With r2SCAN+rVV10, we obtain for triclinic Bi2O2(TeO3) (space group P1) a compression modulus of 50 GPa.
Calculations on cubic holmium thulium sulfide HoTm6S8 (space group Fm-3m) with r2SCAN, Reuss's bound at 300 K yield a bulk modulus (Reuss bound) at room temperature calculated with r²SCAN of 90.5 GPa.
Calculations on CsNaY3(O2)F9 (space group Ama2) with r2SCAN+rVV10 yield a total magnetic moment per atom of 0.00 μB/atom.
With r²SCAN, we obtain for Ti4VN4 (space group I4/m) a compression modulus of 226 GPa.
Calculations on trigonal vanadium molybdenum oxide V2Mo3O14 (space group P3) with r2SCAN+rVV10 yield a formation energy of -2.18 eV/atom.
With r2SCANh, we obtain for triclinic yttrium magnesium aluminum carbide YMg5Al9C10 (space group P1) a static ε_r of 22.2.
Calculations on monoclinic BeAl2SiN4 (space group Pc) with DD-RSH-CAM yield a computed bandgap energy of 7.39 eV.
With HSEsol, we obtain for orthorhombic sodium thallium chloride Na2TlCl5 (space group Cmcm) a computed smallest direct band-gap energy E_g,dir of 2.88 eV, a computed band-gap energy (incl. SOC) of 2.83 eV, a mass per unit volume of 3.05 g/cm^3 and an energy relative to the most stable decomposition products of 26 meV per atom.
With HSE, we obtain for rhombohedral BaZn(CO3)2 (space group R-3c) a total magnetic moment per atom of 0.00 μB/atom.
Calculations on triclinic Al2H3F3 (space group P1) with r²SCAN yield a compression modulus of 39 GPa.
Calculations on orthorhombic ruthenium rhodium beryllium silicide Ru2Rh2BeSi2 (space group Pnma) with r²SCAN yield a total magnetic moment per atom of 0.00 μB/atom.
Calculations on tetragonal sodium lithium telluride Na5Li2Te2 (space group P4/nmm) with r²SCAN yield a compression modulus of 14 GPa.
Calculations on triclinic zinc bismuth antimonide Zn8Bi3Sb13 (space group P1) with r2SCAN+rVV10 yield an average volume per atom of 31.4 Å³/atom.
Calculations on monoclinic barium yttrium aluminum oxide Ba6Y2Al4O15 (space group P2/c) with HSE yield a computed smallest direct band-gap energy E_g,dir of 5.55 eV.
Calculations on rhombohedral zinc titanium nitride ZnTi2N3 (space group R3m) with r²SCAN yield a compression modulus of 236 GPa.
Calculations on orthorhombic lithium manganese fluoride Li2MnF4 (space group Pmmn) with r2SCAN+U yield a formation energy of -2.98 eV/atom.
Calculations on rhombohedral Li5SrMgBi2Sb (space group R3m) (temperature: 300, mass of: Sb, mass: 209.0) with Boltzmann equation in r2SCAN+rVV10, with Sb's mass set to 209 (remark: relaxed again to a volume 9% larger than its try's) yield an average lattice thermal conductivity at room temperature (BTE, r2SCAN) with the atomic mass of one element changed of 1.73 W m⁻¹ K⁻¹, a phonon thermal conductivity κ_ph in the highest-κ direction at room temperature, from the Boltzmann equation with r2SCAN and a modified mass for one element of 1.93 W m⁻¹ K⁻¹, a smallest principal component of the lattice thermal conductivity tensor at room temperature from the Boltzmann transport equation with r²SCAN and a modified mass for one element of 1.33 W m⁻¹ K⁻¹, a r2SCAN-BTE phonon thermal conductivity anisotropy factor (highest/lowest direction) at room temperature after changing the atomic mass of one element of 1.45, an isotopically pure average lattice thermal conductivity at room temperature (r2SCAN, BTE, one element's mass changed) of 1.74 W m⁻¹ K⁻¹ and an average phonon linewidth-to-frequency ratio at room temperature from the r2SCAN Boltzmann transport equation with the mass of one element modified of 4.96 %.
Calculations on hexagonal In-Pb compound InPb (space group P63/mmc) with r²SCAN yield a total magnetic moment per atom of 0.00 μB/atom.
With HSE, we obtain for orthorhombic titanium niobium oxide Ti2Nb2O9 (space group Pmmn) a computed smallest direct band-gap energy E_g,dir of 4.37 eV.
Calculations on MgScGaS4 (space group Pnma) (no spin) with r²SCAN yield a computed bandgap energy of 2.15 eV.
With r²SCAN, we obtain for tetragonal tantalum oxide Ta8O (space group I4/mmm) a compression modulus of 226 GPa.
With r²SCAN, we obtain for hexagonal magnesium beryllium boride Mg4BeB7 (space group P-6m2) a compression modulus of 135 GPa.
With HSE, we obtain for Ba3CdTe5 (space group P63/m) a computed bandgap energy of 0.57 eV.
With r2SCAN+rVV10, we obtain for orthorhombic magnesium tin oxide MgSnO2 (space group Pca21) a formation energy of -2.15 eV/atom.